compound  space group  case  theory  remark  specific surface energy [J/m2]
PdZrHfMg(110) surface  #99  11.5 Å film  GGA-PBEsol  -  1.7
AgIr2Mg3(110) surface  #123  6.7 Å film  GGA-PBEsol  -  1.7
NiSc(110) surface  #221  13.3 Å film  HSE  doubtful: it includes the strain energy of another functional's geometry  1.4
AlKFr2Cl6(110) surface  #225  7.5 Å film  GAM  doubtful: it includes the strain energy of another functional's geometry  0.2
FeRhS4  P21/c  (010) surface, 11.0 Å film  GGA-PBEsol  -  0.8
Ga3Al2NP4  Cm  (010) surface, 7.5 Å film  SevenNet-0 (machine-learned potential)  -  0.6
ZnPd3Mg2(110) surface  #123  8.4 Å film  LDA  doubtful: it includes the strain energy of another functional's geometry  1.5
Ta5WC6  C2/m  (110) surface, 8.9 Å film  r²SCAN  -  2.4
Ga2In2IrSr(001) surface  #51  21.8 Å film  GGA-PBEsol  -  0.9
Al3Cu3Ir2(11-20) surface  #156  10.4 Å film  BEEF-vdW  doubtful: it includes the strain energy of another functional's geometry  1.5
TiNi2Cu  Pmmn  (100) surface, 6.3 Å film  EAM (force field)  -  1.7
AgTiZr(100) surface  #129  10.4 Å film  LDA  doubtful: it includes the strain energy of another functional's geometry  2.2
Al8Ti(001) surface  #139  5.8 Å film  EAM (force field)  -  0.8
SnV2(100) surface  #139  6.5 Å film  LDA  doubtful: it includes the strain energy of another functional's geometry  2.2
Al2GaAsSb2(100) surface  #119  4.2 Å film  PBEsol+D3(BJ)  doubtful: it includes the strain energy of another functional's geometry  0.8
Al5CuY3(10-10) surface  #189  18.1 Å film  PET-MAD-S 1.6 (machine-learned potential)  -  1.4
Pt4NiAu  P4/mmm  (110) surface, 7.8 Å film  HSE  doubtful: it includes the strain energy of another functional's geometry  1.8
RhCo2  P4/nmm  (101) surface, 10.0 Å film  r²SCAN  doubtful: it includes the strain energy of another functional's geometry  2.4
AuCuLaGe2(100) surface  #119  8.5 Å film  SevenNet-0 (machine-learned potential)  -  0.8
ordered Sr0.5Ca2.5Zn2(101) surface  #123  10.8 Å film  GGA-PBEsol  -  0.8
HfS  I41md  (110) surface, 17.9 Å film  r2SCAN+D3(BJ)  -  2.0
HfNiGe2  P4/nmm  (100) surface, 9.5 Å film  HISS+SOC  doubtful: it includes the strain energy of another functional's geometry  1.9
ordered Mg0.5Cd0.5S0.75Te0.25(11-20) surface  #160  6.3 Å film  GGA-PBEsol  -  0.4
TaCs2Br6(0001) surface  #164  12.5 Å film  r2SCAN+SOC  -  0.1